First-principles data

At the TM level, a Hf-for-Nb substitution in NbRhCuIn (#216) (1 in 8) (remark: doubtful: it includes the strain energy of another functional's geometry) shows an energy of substitution of -0.8 eV.